Si at the Σ5 symmetric tilt grain boundary on the (310) plane with [001] tilt axis in fcc Al, substitutional solute on the Al sublattice at the boundary plane, 1.01 nm²/solute / r2SCAN (remark: this method missed its lab check) / solute binding energy relative to a substitutional site in bulk Al, negative if bound -0.27 eV